a free-standing (0001) film of 10 cation layers cut from wurtzite (P63mc) GaN, 2×2 cell, with 1 × (N³⁻ added on the positive face and N³⁻ taken off on the negative face) per 35 Å² cell
functional: r²SCAN+rVV10
remark: not checked against measurements
average bond length in cation layer 1 from the positive polar surface: 1.966 Å
average bond length in cation layer 2 from the positive polar surface: 1.953 Å
average bond length in cation layer 3 from the positive polar surface: 1.948 Å
average bond length in cation layer 4 from the positive polar surface: 1.947 Å
average bond length in cation layer 5 from the positive polar surface: 1.947 Å
average bond length in cation layer 6 from the positive polar surface: 1.947 Å

unsupported ultrathin film of rutile-phase GeO₂ (P42/mnm) consisting of 6 cation planes parallel to (101), p(2×1), both faces with 1 O replaced by 2 F apiece, per 46 Å² cell
functional: r²SCAN+rVV10
remark: not checked against measurements
avg. bond length (cation layer no. 1 from the surface, top/bottom avg.): 1.817 Å
avg. bond length (cation layer no. 2 from the surface, top/bottom avg.): 1.885 Å
avg. bond length (cation layer no. 3 from the surface, top/bottom avg.): 1.888 Å

vacuum-separated Hf₀.₅Zr₀.₅O₂ (110) slab containing 2 cation planes and constructed from the tetragonal structure (space group P42/nmc), 3.6 × 3.6 × 5.2 Å indexing cell, Hf,Zr alternating planes, laterally relaxed, areas of the bulk-cut cell, bare
functional: r²SCAN+rVV10
remark: not checked against measurements; the film left that phase as it relaxed, and what it became depends on the search
avg. bond length (cation layer no. 1 from the surface, top/bottom avg.): 2.049 Å

freestanding (111)-oriented cubic fluorite CeO₂ (Fm-3m) film 5 cation layers thick, HF adsorbed on both faces, 5 per 51 Å² on each
functional: r²SCAN+rVV10
remark: not checked against measurements
avg. bond length (cation layer no. 1 from the surface, top/bottom avg.): 2.314 Å
avg. bond length (cation layer no. 2 from the surface, top/bottom avg.): 2.349 Å
avg. bond length (cation layer no. 3 from the surface, top/bottom avg.): 2.350 Å

vacuum-separated HfO₂ (001) slab containing 6 cation planes and constructed from the tetragonal structure (space group P42/nmc), indices for (a, b, c) = (3.6, 3.6, 5.2) Å, 2 H₂O(ads) per 25 Å² on each side
functional: r²SCAN+rVV10
remark: not checked against measurements; the film left that phase as it relaxed, and what it became depends on the search
avg. bond length (cation layer no. 1 from the surface, top/bottom avg.): 2.116 Å
avg. bond length (cation layer no. 2 from the surface, top/bottom avg.): 2.106 Å
avg. bond length (cation layer no. 3 from the surface, top/bottom avg.): 2.108 Å